{"formula": "KAuS2", "sg": "P4/mbm", "xc": "r2SCAN", "r2SCAN electronic dielectric constant": 5.90}
{"formula": "Ca2MnWO6", "sg": "R3", "xc": "spin-polarised G0W0 from r²SCAN (with PBEsol+U's spin-orbit coupling added)", "exchange splitting of the conduction band edge from G0W0 on top of r2SCAN including spin-orbit coupling [eV]": 0.00, "fundamental gap from one-shot GW on top of r2SCAN with SOC included [eV]": 2.90, "r2SCAN+G0W0+SOC separation between the conduction band edge and the lowest unoccupied d state [eV]": 0.00}
{"formula": "ZrIBr2", "sg": "C2/m", "xc": "HSEsol", "calculated bandgap [eV]": 1.10}
{"formula": "Li2BeSiO4 (lithium beryllium silicate)", "sg": "I-42m, No. 121", "xc": "HSE06", "calculated minimum direct band gap [eV]": 7.68}